Calculated properties

Q: What does DFT (LDA) give for trigonal In1 S1 Sb1 Se2 in P3m1, trigonal (sheared by +3% between the [11-20] and [1-100] axes) (remark: without LO-TO splitting)?
A: The top optical phonon is 227 cm-1.

Q: What does DFT-r2SCAN give for rhombohedral B1 N2 Sc1 in R3m, rhombohedral (remark: without LO-TO splitting)?
A: The top optical phonon is 1123 cm-1.

Q: What does DFT-PBEsol give for monoclinic Cu2 Mg1 S1 Se3 Sn1 in Cm, monoclinic (in the Cu2CdSnSSe3 lattice) (remark: without LO-TO splitting)?
A: The top optical phonon is 319 cm-1.

Task: estimate the SCC-DFTB (tight binding) result for hcp Ag (sheared by +2.25% between the [0001] and [11-20] axes) (remark: without LO-TO splitting).
Answer: top optical phonon 108 cm-1

Q: What does PET-OMat-S (machine-learned potential) give for orthorhombic C2 N2 Nb1 V3 in Pmm2, orthorhombic (remark: without LO-TO splitting)?
A: The top optical phonon is 636 cm-1.

Q: What does PET-OMat-S (machine-learned potential) give for monoclinic Ga2 Ge1 K2 O6 in C2/m, monoclinic (P = 9 GPa) (remark: without LO-TO splitting)?
A: The top optical phonon is 605 cm-1.

Q: What does DFT-HSE06 give for D022 MoNi3 in I4/mmm, tetragonal (remark: without LO-TO splitting)?
A: The top optical phonon is 273 cm-1.

Q: What does rVV10 give for cubic In1 N1 Zr3 in Pm-3m, cubic (remark: without LO-TO splitting)?
A: The top optical phonon is 481 cm-1.

Q: What does HSE06+D3(BJ) give for Ga4TeSeS2 in Cm (+2% biaxial strain in the (100) plane) (remark: without LO-TO splitting)?
A: The top optical phonon is 342 cm-1.

Task: estimate the MEAM (force field) result for orthorhombic Mg5 Y1 in Cmmm, orthorhombic (sheared by +2.4% between the [001] and [100] axes) (remark: without LO-TO splitting).
Answer: top optical phonon 228 cm-1

Task: estimate the DFT-r2SCAN result for orthorhombic O7 Sr2 Ta2 in Cmcm, orthorhombic (remark: without LO-TO splitting).
Answer: top optical phonon 878 cm-1

Q: What does r2SCAN+D3(BJ)-ATM give for rhombohedral Cs1 O2 Tl1 in R-3m, rhombohedral (-2.25% (0001) biaxial strain) (remark: without LO-TO splitting)?
A: The top optical phonon is 435 cm-1.

Task: estimate the rVV10 result for monoclinic Mo2 S2 Se1 Te1 in Cm, monoclinic (-2% (100) biaxial strain) (remark: without LO-TO splitting).
Answer: top optical phonon 411 cm-1

Task: estimate the DFT-PBEsol result for HgCd2S2Se in R3m (on the lattice of HgMg2S2Se) (remark: without LO-TO splitting).
Answer: top optical phonon 302 cm-1

Task: estimate the vdW-DF-cx result for 2H-WTe2 (uniaxial strain ε = +0.8% along [0001]) (remark: without LO-TO splitting).
Answer: top optical phonon 245 cm-1

Task: estimate the DFT-PBEsol result for rhombohedral As2 B3 In2 Sb3 in R3m, rhombohedral (remark: without LO-TO splitting).
Answer: top optical phonon 646 cm-1